DFT results

According to PBE0-D3(BJ)/SMD//B3LYP-D4 with no outer waters, the aqueous conversion of [Pb(H2PO4)2(H2O)3] (roughly square pyramidal, singlet, ligand bound by 2 phosphoryl O, protonated at phosphoryl O ×4) to [Pb(H2PO4)2(H2O)2] (seesaw, singlet, ligand bound by 2 phosphoryl O, protonated at phosphoryl O ×4) (balanced by liquid water; ligand, in any protonation state: phosphate) (remark: not checked against measurements) has a ΔG°(25 °C) of -13.2 kJ/mol.
At the transition-state theory on HSE06-D3(BJ)//r2SCAN+rVV10 with a ωB97M-V cluster correction level, the reaction O-ZnMe* + NH3 → O-Zn(NH2)* + CH4 (co-reactant's ligand exchange; following O-H* + ZnMe2 → O-ZnMe* + CH4; the grafted Zn is bonded to one O of the surface) on OH-terminated α-cristobalite SiO2(101) with 4.9 OH nm⁻² as single silanols (1.63 nm² cell) (remark: r2SCAN+rVV10 missed its lab check on barriers) shows a log10 surface reaction rate constant (s⁻¹, from the adsorbed state, 400 °C) of 4.0.
At the PBEsol with a finer k-mesh on r2SCAN+rVV10 geometries level, a wurtzite Al0.86B0.14N(0001) film sandwiched between two Pt(111) electrodes under short-circuit boundary conditions (8 cation planes thick, ordered alloy with zigzag chains of the rarer cation, fcc Pt strained to fit the film, abrupt single-domain model) (remark: the same calculation in r2SCAN+rVV10 missed its lab check; an electrode reconstructed; includes any change in the interface's bonding) shows an n-type SBH difference between polarization states (away from minus toward the electrode) of 0.05 eV.
At the r2SCAN+rVV10 level, a rearranged configuration of clean monoclinic ZrO2(001) after F-for-O substitution (11.2 O nm⁻², 2 F per O) (1.07 nm² cell) (remark: a rebuilt layer, which a real surface needn't reach; from a provisional projection) shows a pre-modification mean ICOHP of the back bonds to O that survive, at surface Zr that becomes bonded to 2 added F of -4.15 eV and a final-state average ICOHP of the unbroken back bonds to O of surface Zr atoms having 2 added F neighbors of -4.28 eV.
According to rev-vdW-DF2, the reaction CH3CH2I* → CH2CH2I* + H* on Mo(110) precovered with 3.6 PF3 per nm² (1.12 nm² cell) (remark: not checked against measurements) has a ΔE_rxn (species adsorbed separately) of -0.44 eV.
At the transition-state theory on r2SCAN+rVV10 level, the reaction Mg-O + H2 → Mg-H + H-O of one molecule with one Mg-O bond in glassy MgSiO3 (at one 2.01 Å bond picked for a low transition state, with the attacked Mg bonded to 4 O, and the leaving O to 1 Si and 3 Mg at angles of 88°, 91° and 122° to the bond) (remark: not checked against measurements; a learned potential made the glass; other bonds change too; the search is unsure in glasses with a metal; rough, as the saddle's unstable mode wasn't resolved; a higher saddle may lie on the way; no tunnelling or back reaction) shows a log10 rate coefficient (s⁻¹, molecule already at the bond, 400 °C) of 6.4 and a log10 rate coefficient (s⁻¹, molecule already at the bond, 900 °C) of 9.0.
At the r2SCAN+rVV10 level, a rocksalt (RS) AlN supercell with substitutional doping of 8.33 Ti per 100 cations and 8.33 C per 100 anions (stress-free, one quasi-random Al44Ti4C4N44 cell) (remark: this method missed its lab check) shows a relative energy with respect to the wurtzite phase of 251.1 meV per formula unit.
At the rev-vdW-DF2//r2SCAN+rVV10 level, the reaction H(g) + CH3* → CH4(g) (abstraction by a radical) at a surface C atom on otherwise H-terminated diamond (110) surface (a neighbouring C bears H, 1.07 nm² cell) (remark: r2SCAN+rVV10 missed its lab check on barriers) shows an activation barrier from the adsorbed state of 0.71 eV, a transition-state energy relative to the separated reactants of 0.68 eV, a ΔE‡_rev (adsorbed products) of 2.74 eV and an effective energy barrier including the desorption step (largest climb from any state to any later state) of 0.71 eV.